Calculated properties

compound	case	method	remark	electron affinity [eV]
GaSBr	ultrathin sheet	DFT-r2SCAN	-	4.83
tungsten molybdenum oxide WMoO₆	ultrathin sheet, under an in-plane biaxial strain of -1%	DFT-PBE	doubtful	8.54